{"compound": "MnS", "space_group": "P63/mmc", "system": "at 7.5 GPa", "method": "GGA-PBE", "density of electronic states g(E) within roughly 0.2 eV on either side of the Fermi level [states/eV per atom]": 0.421, "mean Fermi speed [10⁵ m/s]": 2.711, "maximum local spin moment [Bohr magnetons]": 2.359, "measured": "MnS (α, Fm-3m) at ambient pressure: ordered moment = 5 μB (for Mn, 4.2 K)"}
{"compound": "hexagonal BN2Ni", "space_group": "P-6m2", "method": "LDA", "density of electronic states g(E) within roughly 0.2 eV on either side of the Fermi level [states/eV per atom]": 0.433}
{"compound": "orthorhombic AgCu2Sn", "space_group": "Pmn2_1", "system": "biaxially strained by +1% in the (001) plane, cell otherwise fixed", "method": "GGA-PBEsol", "density of electronic states g(E) within roughly 0.2 eV on either side of the Fermi level [states/eV per atom]": 0.290, "average in-plane stress (tensile positive) [GPa]": 2.438}
{"compound": "hexagonal C2MnV", "space_group": "P-6m2", "system": "uniaxial strain ∥ [0001]: -2%", "method": "GGA-PBEsol", "density of electronic states g(E) within roughly 0.2 eV on either side of the Fermi level [states/eV per atom]": 0.414, "mean Fermi speed [10⁵ m/s]": 2.359, "strain-induced change in total energy [meV atom⁻¹]": 7.385, "uniaxial stress (tension positive) [GPa]": -14.09}
{"compound": "cubic RhTi", "space_group": "Pm-3m", "system": "same cell size and shape as FeRh", "method": "WC", "density of electronic states g(E) within roughly 0.2 eV on either side of the Fermi level [states/eV per atom]": 1.269, "mean Fermi speed [10⁵ m/s]": 3.877, "C11 [GPa]": 258.9, "C12 [GPa]": 340.5, "C44 [GPa]": 93.57}
{"compound": "rhombohedral AlGaPSb", "space_group": "R3m", "method": "revTPSS", "density of electronic states g(E) within roughly 0.2 eV on either side of the Fermi level [states/eV per atom]": 0.029}
{"compound": "rhombohedral FePd", "space_group": "R-3m", "method": "LDA", "density of electronic states g(E) within roughly 0.2 eV on either side of the Fermi level [states/eV per atom]": 0.934, "mean Fermi speed [10⁵ m/s]": 3.643, "spin polarisation near the Fermi level [%]": -68.13, "maximum local spin moment [Bohr magnetons]": 2.892, "measured": "FePd (CuAuI type, P4/mmm): ordered moment = 2.85 μB (for Fe)"}
{"compound": "cubic AlCo", "space_group": "Pm-3m", "system": "same cell size and shape as RuAl", "method": "LDA", "density of electronic states g(E) within roughly 0.2 eV on either side of the Fermi level [states/eV per atom]": 0.554, "mean Fermi speed [10⁵ m/s]": 2.556, "arithmetic mean of the Voigt and Reuss shear moduli [GPa]": 70.50, "Young's modulus E in the Hill approximation [GPa]": 168.7, "C11 [GPa]": 159.1, "C12 [GPa]": 59.24, "measured": "unstrained AlCo (B2, Pm-3m): Young's modulus = 294 GPa"}
{"compound": "trigonal C3Nb2W", "space_group": "P-3m1", "system": "biaxially strained by +2% in the (0001) plane, cell otherwise fixed", "method": "vdW-DF2", "density of electronic states g(E) within roughly 0.2 eV on either side of the Fermi level [states/eV per atom]": 0.443}
{"compound": "WC", "space_group": "P63mc", "method": "GGA-PBE", "density of electronic states g(E) within roughly 0.2 eV on either side of the Fermi level [states/eV per atom]": 0.413}
{"compound": "rhombohedral Cu3InO2", "space_group": "R-3m", "method": "PBE+D3(BJ)", "density of electronic states g(E) within roughly 0.2 eV on either side of the Fermi level [states/eV per atom]": 0.074}
{"compound": "rhombohedral NaS2Zr", "space_group": "R3m", "method": "LDA", "density of electronic states g(E) within roughly 0.2 eV on either side of the Fermi level [states/eV per atom]": 0.382, "mean Fermi speed [10⁵ m/s]": 5.184, "arithmetic mean of the Voigt and Reuss shear moduli [GPa]": 38.09, "Young's modulus E in the Hill approximation [GPa]": 97.18, "C11 [GPa]": 136.6, "C12 [GPa]": 45.89}
{"compound": "tetragonal Co2Ga2Hf", "space_group": "I4/mmm", "system": "uniaxial strain ∥ [001]: +2%", "method": "GGA-PBEsol", "density of electronic states g(E) within roughly 0.2 eV on either side of the Fermi level [states/eV per atom]": 0.615, "strain-induced change in total energy [meV atom⁻¹]": 2.426, "uniaxial stress (tension positive) [GPa]": 2.527}
{"compound": "trigonal AsAuClTl", "space_group": "P3m1", "system": "at p = 4 GPa", "method": "rev-vdW-DF2", "density of electronic states g(E) within roughly 0.2 eV on either side of the Fermi level [states/eV per atom]": 0.697}
{"compound": "hexagonal CuZn3", "space_group": "P6_3/mmc", "method": "GGA-PBE", "density of electronic states g(E) within roughly 0.2 eV on either side of the Fermi level [states/eV per atom]": 0.217}
{"compound": "rhombohedral C2TaTi", "space_group": "R-3m", "system": "same cell size and shape as HfTaC2", "method": "GGA-PBEsol", "density of electronic states g(E) within roughly 0.2 eV on either side of the Fermi level [states/eV per atom]": 0.330, "mean Fermi speed [10⁵ m/s]": 6.293}